Computed values

Formula  Space group  Case  Theory  Remark  Result
wurtzite aluminum nitride  #186  N_i-H_i associate, charge state -2  r²SCAN  such values missed their lab check, which had only other elements  initial-state Al 2p binding-energy shift from the perfect crystal (one atom 1.3 Å from the defect's centre) -1.60 eV; initial-state Al 2p binding-energy shift from the perfect crystal (one atom 2.0 Å from the defect's centre) -1.61 eV; initial-state Al 2p binding-energy shift from the perfect crystal (one atom 2.5 Å from the defect's centre, the lower in value of 2 sorts there) -1.27 eV; initial-state Al 2p binding-energy shift from the perfect crystal (one atom 2.5 Å from the defect's centre, the higher in value of 2 sorts there) -1.19 eV; initial-state Al 2p binding-energy shift from the perfect crystal (one atom 2.7 Å from the defect's centre) -0.61 eV; initial-state Al 2p binding-energy shift from the perfect crystal (one atom 2.8 Å from the defect's centre) -0.75 eV
sapphire (alumina)  -  Vac_O-C_Al associate, charge state +1  r²SCAN  such values missed their lab check, which had only other elements  initial-state Al 2p binding-energy shift from the perfect crystal (one atom 2.4 Å from the defect's centre) 0.89 eV; initial-state Al 2p binding-energy shift from the perfect crystal (one atom 2.5 Å from the defect's centre, the lower in value of 2 sorts there) 0.29 eV; initial-state Al 2p binding-energy shift from the perfect crystal (one atom 2.5 Å from the defect's centre, the higher in value of 2 sorts there) 0.67 eV